Rb$_{2}$CuNiCl$_{6}$ (P-3m1) / PET-OMat-S (machine-learned potential) / cell volume per atom: 26 Å³ per atom
Na$_{2}$LiFeH$_{6}$ (P-3m1), FM configuration / LDA / cell volume per atom: 10 Å³ per atom